Calculated properties

Q: What does r2SCAN meta-GGA give for cubic NiHf2S4 in No. 227?
A: The lightness (L*) is 62, the CIELAB a* is 14, the CIELAB yellow-blue coordinate b* is 6 and the colour coordinate C* (CIELAB) is 15.

Task: estimate the r2SCAN meta-GGA result for monoclinic Y3Pt7Si4 in No. 12.
Answer: lightness (L*) 73, CIELAB a* 0.00, CIELAB yellow-blue coordinate b* -3 and colour coordinate C* (CIELAB) 3

Q: What does r2SCAN meta-GGA give for orthorhombic CuGe2As3 in No. 44?
A: The lightness (L*) is 71, the CIELAB a* is -1, the CIELAB yellow-blue coordinate b* is -3 and the colour coordinate C* (CIELAB) is 3.

Task: estimate the r2SCAN meta-GGA result for monoclinic Y6SiP2Se3 in No. 12.
Answer: lightness (L*) 59, CIELAB a* 1, CIELAB yellow-blue coordinate b* 0.00 and colour coordinate C* (CIELAB) 1

Task: estimate the r2SCAN meta-GGA result for hexagonal CaMg6Zr in No. 187.
Answer: lightness (L*) 80, CIELAB a* 0.00, CIELAB yellow-blue coordinate b* -7 and colour coordinate C* (CIELAB) 7

Task: estimate the r2SCAN meta-GGA result for tetragonal Sc2AuGe2 in No. 127.
Answer: lightness (L*) 75, CIELAB a* 2, CIELAB yellow-blue coordinate b* -1 and colour coordinate C* (CIELAB) 2

Task: estimate the r2SCAN meta-GGA result for monoclinic RuRh5B4 in No. 12.
Answer: lightness (L*) 78, CIELAB a* 3, CIELAB yellow-blue coordinate b* 6 and colour coordinate C* (CIELAB) 7

Task: estimate the r2SCAN meta-GGA result for orthorhombic HfRuSi2 in No. 71.
Answer: lightness (L*) 72, CIELAB a* 1, CIELAB yellow-blue coordinate b* 3 and colour coordinate C* (CIELAB) 4

Task: estimate the r2SCAN meta-GGA result for CaMgAu4Sn2 in R-3m.
Answer: lightness (L*) 86, CIELAB a* 1, CIELAB yellow-blue coordinate b* 5 and colour coordinate C* (CIELAB) 5

Task: estimate the r2SCAN meta-GGA result for rhombohedral CaCu3S3 in No. 148.
Answer: lightness (L*) 45, CIELAB a* 2, CIELAB yellow-blue coordinate b* -9 and colour coordinate C* (CIELAB) 9

Task: estimate the r2SCAN meta-GGA result for orthorhombic BaPtCd2 in No. 63.
Answer: lightness (L*) 78, CIELAB a* 3, CIELAB yellow-blue coordinate b* 4 and colour coordinate C* (CIELAB) 5

Q: What does r2SCAN meta-GGA give for Sc2Rh5ZnSi2 in P4/mbm?
A: The lightness (L*) is 79, the CIELAB a* is 0.00, the CIELAB yellow-blue coordinate b* is 9 and the colour coordinate C* (CIELAB) is 9.

Task: estimate the r2SCAN meta-GGA result for tetragonal Ca4MgIn5 in No. 123.
Answer: lightness (L*) 82, CIELAB a* 9, CIELAB yellow-blue coordinate b* 3 and colour coordinate C* (CIELAB) 9

Q: What does r2SCAN meta-GGA give for rhombohedral LaRhPt2 in No. 166?
A: The lightness (L*) is 82, the CIELAB a* is 1, the CIELAB yellow-blue coordinate b* is 3 and the colour coordinate C* (CIELAB) is 3.

Task: estimate the r2SCAN+rVV10 result for DyBi in Fm-3m.
Answer: lightness (L*) 70, CIELAB a* 0.00, CIELAB yellow-blue coordinate b* 0.00 and colour coordinate C* (CIELAB) 0.00

Task: estimate the r2SCAN meta-GGA result for orthorhombic Ba2Pd2Sn in No. 43.
Answer: lightness (L*) 76, CIELAB a* 3, CIELAB yellow-blue coordinate b* 9 and colour coordinate C* (CIELAB) 9